DFT results

| Crystal | Symmetry | Method | Calculated E_gap [eV] |
|---|---|---|---|
| SrPb2CdCl8 | P2/m, no. 10 | hybrid DFT (HSE06) | 4.2 |
| GdCrOS2 | C2/m | hybrid DFT (HSE06) | 1.4 |
| Sc3CuSi3 | C2/m, no. 12 | DFT (r2SCAN) | 0.0 |
| C20H18Br4Cl2I2N2O2 | P-1 | hybrid DFT (HSE06) | 1.7 |
| Cu2Al2Te3S | C2, no. 5 | hybrid DFT (HSE06) | 2.1 |
| K4Y3InS8 | R-3m, no. 166 | hybrid DFT (HSE06) | 2.3 |
| CaCuAs2 | Cmcm, no. 63 | DFT (r2SCAN) | 0.0 |
| Pa2Br8Cl | C2/m | hybrid DFT (HSE06) | 0.3 |
| K2IrBr2Cl4 | I4/mmm, no. 139 | hybrid DFT (HSE06) | 0.8 |
| Cm4VO4Se4 | C2/m, no. 12 | hybrid DFT (HSE06) | 1.8 |
| Tl2Ce2PaS6 | C2/m, no. 12 | hybrid DFT (HSE06) | 2.1 |
| CsGaSb2 | C2/c | hybrid DFT (HSE06) | 0.7 |